DFT results

palladium aluminum oxide PdAlO2 in R-3m / r2SCAN / density ρ: 6.63 g cm⁻³ / signed distance to the hull of all other phases (positive above): -11 meV per atom / cohesive energy (E_coh): 5.57 eV atom⁻¹ / density of states at the Fermi energy: 0.11 per eV per atom
strontium tin phosphide SrSnP in P4/nmm / r2SCAN / density ρ: 4.58 g cm⁻³ / signed distance to the hull of all other phases (positive above): -18 meV per atom / cohesive energy (E_coh): 3.69 eV atom⁻¹ / density of states at the Fermi energy: 0.28 per eV per atom
ThSiSe in I4/mmm / r2SCAN+rVV10 / density ρ: 8.01 g cm⁻³ / cohesive energy (E_coh): 5.99 eV atom⁻¹ / density of states at the Fermi energy: 0.14 per eV per atom [measured: ThSiSe (tetragonal, P4/nmm): density 7.96 g/cm³ (directly measured density)]
half-Heusler TiPdSb / r2SCAN / density ρ: 7.60 g cm⁻³ / signed distance to the hull of all other phases (positive above): 82 meV per atom / cohesive energy (E_coh): 4.34 eV atom⁻¹ / density of states at the Fermi energy: 0.74 per eV per atom